First-principles data

At the GGA-PBE level, iridium monosilicide in P213 (at the lattice parameters of CoSi) shows a near-Fermi-level density of states (DOS, window half-width ≈ 0.2 eV) of 0.066 states/eV per atom.